Calculated properties

| Formula | Symmetry | System | Theory | Remark | Result |
|---|---|---|---|---|---|
| gas-phase reaction Zr(NEt2)(OMe)3 → Zr(OMe)3 + NEt2 | - | - | CCSD(T)//PBE0-D3(BJ) | not checked against measurements | bond dissociation enthalpy at 298 K 359.0 kJ/mol |
| Co vacancy on Si-terminated fluorite CoSi2(311) | - | most stable bulk-truncated termination | RPBE | the same calculation in r2SCAN missed its lab check on pure metals' adatoms; a lower path may exist; a lower form of the defect may exist; may depend on the cell's size; this ideal face wouldn't be stable in equilibrium | migration energy Em for motion along [0-11] 0.90 eV |
| amorphous SiO2 with 4.1×10¹⁴ OH/cm² | - | reaction O-H* + SiMe3Cl → O-SiMe3* + HCl (first ligand exchange), 1.45 nm² simulation cell | r2SCAN+rVV10 | this method missed its lab check on barriers; one patch of a glass that a learned potential made; the reference surface relaxed to a lower form | Ea from the adsorbed state 1.25 eV; TS energy vs. separated reactants 0.44 eV; backward barrier from the adsorbed products 0.99 eV; effective energy barrier including the desorption step (largest climb from any state to any later state) 1.25 eV |
| gas-phase negative ion formation via e⁻ + SiHBr → SiH + Br⁻ | - | - | PBE0-D3(BJ)//ωB97X-D3(BJ) | not checked against measurements | thermodynamic threshold (T = 0 K) 0.49 eV |
| amorphous Al2O3 with 7.2 OH per nm² | - | reaction [C2H3O2]* + Ru(tmm)(CO)3 → [C2H3O2]Ru(tmm)(CO)2* + CO (Ru(tmm)(CO)3 = tricarbonyl(trimethylenemethane)ruthenium) at a full inhibitor layer of acetic acid (bound by AcOH + OH* → C2H3O2* + H2O; 5.4 per nm²), less one molecule per cell,, 1.11 nm² cell | HSE06-D3(BJ)//r2SCAN+rVV10 | not checked against measurements; one patch of a glass that a learned potential made; the reference layer relaxed to a lower form; the slab has a lower form | ΔE_rxn (separated reactants → adsorbed products) 0.57 eV; reaction energy including product desorption, relative to the separated reactants 0.83 eV |
| anatase polymorph of TiO2 with 1 O-site vacancy and substitution of 1 Ti by Ca per 16 formula units | - | lowest arrangement found, stress-free, space group Pm, the ideal anatase cell's axes a ≤ b, single domain at 0 K and fixed strain | LDA | the same calculation in r2SCAN+rVV10 missed its lab check; functionals give different space groups; the cell is polar, so this may be a frozen ferroelectric's response | mean static dielectric constant ε0 65.9; static k-value in the a direction 44.8; zero-frequency dielectric constant for E ∥ b 129; static εr along c 23.8 |
| titanium aluminum nitride (Ti2AlN) | P6_3/mmc | molybdenum diffusion via vacancies, replacing aluminum, with an aluminum-site vacancy as its partner | PBEsol on r2SCAN geometries | not checked against measurements; activation energies built on it missed their lab check | migration energy in the (001) plane 0.90 eV; highest saddle-point energy for solute jumps, relative to the most stable solute–vacancy pair 0.90 eV |
| vapor-phase ligand metathesis of TaBr5 with Al(CH3)3 giving Ta(CH3)Br4 and Al(CH3)2Br | - | - | ωB97X-D3(BJ) | - | d(Ta–C) of the new bond in the first product 2.13 angstrom; Ta-C Mayer BO (bond formed, product 1) 1.13; q_Hirshfeld(Ta) in product 1 0.54 e; Al–Br internuclear separation for the new bond in the second-listed product 2.27 angstrom; Mayer bond order of the new Al-Br bond in the second product 1.12; Hirshfeld charge of the aluminum atom in the second product 0.55 e |
| indium gallium oxide (amorphous, 3 In per 1 Ga) | - | O atom (bonded to 2 In and 2 Ga; 3.31 Å from the defect) at interstitial H (charge -1; as H on metal; nearest metals In at 1.8 Å, In at 2.0 Å, Ga at 3.3 Å, Ga at 3.4 Å and Ga at 3.5 Å) | HSE06 on r2SCAN geometries | such values missed their lab check; a learned potential made the glass; usually not the lowest form at this charge; includes a lasting rearrangement of the glass | ¹⁷O quadrupolar coupling constant C_Q 3.53 MHz |
| pristine NiSi(010) in the Pnma setting with b as the smallest lattice parameter | - | surface Ni atom (bonded to 4 Si, and to Cl of the adsorbate; 0.1 Å above the adsorbate-free surface's top heavy atom; one of 2 alike) beside intact adsorbed SiHCl3, surface coverage 0.89 nm⁻² | r2SCAN+rVV10 | the thin slab distorts; the surface is metastable, as it has a lower form; at best metastable, as a reacted form is lower | distance from Ni to its nearest bonded Si neighbour 2.24 angstrom; longest Ni–Si bond 2.38 angstrom; Ni(surface)-Cl(adsorbate) bond distance 2.33 angstrom |
| bare (0001) face of ruthenium | - | (diisopropylamino)silane adsorbed on a full inhibitor layer of butanethiol (bound by BuSH → C4H9S* + ½ H2; 5.7 per nm²), less one molecule per cell,, 1.57 nm² periodic slab model | transition-state theory on r2SCAN+rVV10 | not checked against measurements; with estimated vibrations | common logarithm of k_des in s⁻¹ for the molecularly adsorbed species leaving intact at 150 °C 12.6 |
| Hf0.5Zr0.5O2 in the polar orthorhombic Pca2_1 structure with Al replacing 6.25% of the cations and O vacancies on 1.56% (compensating) and 1.56% (uncompensated) of the O sites | - | 0 GPa, one Hf15Zr15Al2O62 quasirandom supercell, lowest of the unconstrained ferroelectric switching paths found, 32 formula units | r2SCAN+rVV10 | not checked against measurements; the saddle is unconfirmed; a path that begins at a vacancy wasn't tried | activation barrier for ferroelectric switching 62.5 meV per formula unit |
| H transfer to the surface, AlH2(N(CH3)2)* → AlH(N(CH3)2)* + H*, on Al-terminated Al3Ta(110) | - | - | rev-vdW-DF2 | this method missed its lab check; the top lies below the separated reactants or products | ETS − EIS, with the adsorbed reactant as initial state 0.49 eV; transition-state energy relative to the gas-phase reactant -1.97 eV |
| the gas-phase ligand exchange TaI5 + Si2H6 → TaHI4 + SiH3SiH2I | - | - | ωB97X-D3(BJ) | - | d(Ta–H) of the new bond in the first product 1.72 angstrom; Ta-H Mayer BO (bond formed, product 1) 0.93; q_Hirshfeld(Ta) in product 1 0.34 e; Si–I internuclear separation for the new bond in the second-listed product 2.43 angstrom; Mayer bond order of the new Si-I bond in the second product 1.12; Hirshfeld charge of the reaction-site Si atom in the second product 0.19 e |
| Si–N bond-breaking reaction between H2SO4 and Si(OH)3-NH2 (silicon nitride in the cluster approximation) under aqueous conditions | - | 3 additional explicit water molecules, 1 M preassociated etchant, associative pathway | r2SCAN-D4/SMD//B3LYP-D4 | this method missed its lab check | free energy of the pre-reaction complex with respect to the isolated reactants at 25 °C -26.0 kJ/mol; Gibbs energy of the addition intermediate at 25 °C measured from the isolated reactants -41.3 kJ/mol; Gibbs free energy ΔG at 25 °C of the second transition state, involving cleavage of the Si–N bond and 2 hydrogen transfers, referenced to infinitely separated reactants -11.8 kJ/mol; G_rel of the product complex (25 °C, reference: infinitely separated reactants) -85.3 kJ/mol |
| w-AlN with 6.25% Si and 2.08% compensating vacancies on the cation sublattice | - | (0001) film, in-plane biaxial strain 0%, a single quasi-random Al44Si3N48 configuration | PBEsol | not checked against measurements | longitudinal bulk acoustic wave velocity along the c axis, open circuit 10.71 km/s |